DFT results

With r2SCAN, we obtain for Zn₄Pt₄RhIr₃Mg₄ (space group P4̄3m, No. 215) a formation enthalpy of -0.56 eV/atom. Calculations on Mg₄S₂SeTe (space group P4̄m2, No. 115) with revTPSS yield a formation enthalpy of -1.26 eV/atom. Calculations on B4NP2As (space group Pm) with GAM yield a formation enthalpy of 0.04 eV/atom. Calculations on AlTi₄CN₂ (space group P6̄m2, No. 187) with mBEEF yield a formation enthalpy of -1.26 eV/atom. With PBEsol, we obtain for Cu₇Ir (space group P6̄m2, No. 187) a formation enthalpy of 0.30 eV/atom. With PBEsol, we obtain for Cu₂LiSc₂ (space group I4/mmm, No. 139) a formation enthalpy of -0.08 eV/atom. With PET-OMat-S (machine-learned potential), we obtain for GaNi₈ (space group I4/mmm, No. 139) a formation enthalpy of -0.11 eV/atom. Calculations on BaSrZr2O6 (space group I-42m) with LDA (remark: doubtful: it includes the strain energy of another functional's geometry) yield a formation enthalpy of -3.67 eV/atom. Calculations on PtZr₃S₈ (space group P3̄m1, No. 164) with vdW-DF2 yield a formation enthalpy of -1.45 eV/atom. Calculations on SnTa₃Ge₅ (space group C2, No. 5) with MACE-MPA-0 (machine-learned potential) yield a formation enthalpy of -0.14 eV/atom. With r2SCAN, we obtain for Zn₃Nb₄ (space group P6/mmm, No. 191) a formation enthalpy of -0.17 eV/atom. With PBEsol, we obtain for triiron tetraselenide (Fe₃Se₄) (space group P6₃/m, No. 176) a formation enthalpy of -0.23 eV/atom. In experiments on Fe3Se4 (C2/m), the formation enthalpy is -212.2 kJ/mol. With PBEsol, we obtain for nickel niobate (NiNb₂O₆) (space group P4̄2₁m, No. 113) a formation enthalpy of -2.27 eV/atom. Calculations on Ag₄CuPd₅ (space group P4/mmm, No. 123) with SG4 (remark: doubtful: it includes the strain energy of another functional's geometry) yield a formation enthalpy of -0.03 eV/atom. Calculations on InGeS₃ (space group P3̄1m, No. 162) with PBEsol+D3(BJ) yield a formation enthalpy of -0.59 eV/atom. With r2SCAN, we obtain for Y₄SbTe₃S (space group Cm, No. 8) a formation enthalpy of -1.76 eV/atom. Calculations on AuS2TaO7 (space group Cmcm) with LDA (remark: doubtful: it includes the strain energy of another functional's geometry) yield a formation enthalpy of -1.65 eV/atom. Calculations on NbCu₃Se₃Te (space group R3m, No. 160) with r2SCAN yield a formation enthalpy of -0.55 eV/atom. Calculations on Al₄Pd₃AgBa₂ (space group P4̄m2, No. 115) with HSE06 (remark: doubtful: it includes the strain energy of another functional's geometry) yield a formation enthalpy of -0.62 eV/atom. With MS2, we obtain for InAgGeSe₄ (space group I4̄, No. 82) (remark: doubtful: it includes the strain energy of another functional's geometry) a formation enthalpy of -0.35 eV/atom. With LDA, we obtain for AlFeRuCu (space group F4̄3m, No. 216) a formation enthalpy of -0.04 eV/atom. With vdW-DF3-opt1, we obtain for mercury selenide (HgSe) (space group P6₃/mmc, No. 194) a formation enthalpy of -0.04 eV/atom. Experimentally, HgSe (sphalerite, F-43m) has a formation enthalpy of -58.6 kJ/mol. With SevenNet-l3i5 (machine-learned potential), we obtain for InCuCo₃Sb (space group P3m1, No. 156) a formation enthalpy of 0.08 eV/atom. With r2SCAN-L, we obtain for In₃Rh (space group Cmcm, No. 63) (remark: doubtful: it includes the strain energy of another functional's geometry) a formation enthalpy of -0.30 eV/atom.